triiron carbide (No. 62), -2.4% biaxial strain in the (001) plane by r²SCAN => density of states within about 0.4 eV of the Fermi level 0.583 states/eV per atom, spin polarisation near the Fermi level -39.56 %, largest spin moment on one atom 2.231 μB